First-principles data

According to PBEsol on r²SCAN+rVV10 geometries, a slab model of the monoclinic HfO2 (001) surface (P21/c, free-standing, 6 cation layers) (in-plane lattice relaxed, with areas as cut, bare) (remark: not checked against measurements) has a surface formation energy (mean of both faces) of 1.51 J m⁻², an E − E(bulk monoclinic P21/c) of 413.7 meV per cation and a size of the vacuum-level shift from one face to the other of 0.00 eV.
At the r²SCAN+rVV10 level, a freestanding (001)-oriented Hf0.5Zr0.5O2 thin film 6 cation layers thick, cut from the ferroelectric orthorhombic Pca2_1 phase (polar axis c, Hf and Zr in alternate planes, with 1 H2O taken up on each face and 1 × (H⁺ taken off on the positive face and H⁺ added on the negative face) per 26 Å² cell) (remark: not checked against measurements) shows a surface formation energy (mean of both faces, relative to the crystal and free H2O at 0 K) of 0.86 J m⁻², a relative energy (references: bulk monoclinic P21/c and free H2O, 0 K) of 276.6 meV per cation and a relative energy of the parent bulk polymorph, referenced to bulk monoclinic P21/c of 39.3 meV per cation.
According to LDA on r²SCAN+rVV10 geometries, a freestanding (010)-oriented ZrO2 thin film 6 cation layers thick, cut from the ferroelectric orthorhombic Pca2_1 phase (polar axis c, with 1 × (O replaced by 2 Cl) on each face per 27 Å² cell) (remark: not checked against measurements) has a surface formation energy (mean of both faces, relative to the crystal and free HCl and H2O at 0 K) of 0.86 J m⁻², an E − E_ref (ref.: bulk monoclinic P21/c with isolated HCl and H2O at 0 K) of 280.3 meV per cation, a relative energy of the parent bulk polymorph, referenced to bulk monoclinic P21/c of 40.1 meV per cation, a total-energy change per oxygen atom of the bare film replaced by 2 Cl, with uptake of HCl and release of H2O (exothermic if negative) of -1.787 eV and a size of the vacuum-level shift from one face to the other of 0.00 eV.